[r2SCAN+rVV10 shifted to the HSE06 gap] calcium silver scandium telluride CaAgScTe3 (space group C2/m): refractive index at long wavelengths = 3.11, electronic permittivity = 9.69, refractive index at 589 nm = 3.96, birefringence at long wavelengths = 0.090, birefringence at 589 nm = 0.300, onset of direct absorption at 1 per μm = 1.49 eV
[r2SCAN+U] ludwigite (Mg2FeO2(BO3)): energy of formation = -2.64 eV per atom
[r2SCAN+rVV10] TlHg6Se4Br5 (space group I4/m): hole mass (in the ab plane) = 1.5 m_e, hole mass (along c) = 1.2 m_e
[r2SCAN+rVV10] Tl5Br4Cl (space group Immm): calculated least direct gap = 2.32 eV, calculated band gap with spin-orbit coupling = 2.08 eV
[DFT (r2SCAN)] intermetallic Ti5Ir3 (space group P6_3/mcm): net moment = 0.07 μB per atom
[DFT (r2SCAN)] Er5Ni3Al3Ge4 (space group Pmmn): bulk modulus = 110 GPa
[DFT (r2SCAN)] zirconium molybdenum boride ZrMoB3 (space group Cmcm): electrons per atom (filled shells, Zr 4d) = 3.0, band centre from the Fermi level (filled shells, Zr 4d) = -4.02 eV, electrons per atom (filled shells, Mo 4d) = 5.1, band centre from the Fermi level (filled shells, Mo 4d) = -3.51 eV, electrons per atom (filled shells, B 2p) = 2.5, band centre from the Fermi level (filled shells, B 2p) = -4.95 eV
[hybrid DFT (HSE06)] Ca2Mn(BO3)2 (space group P-1): calculated least direct gap = 4.73 eV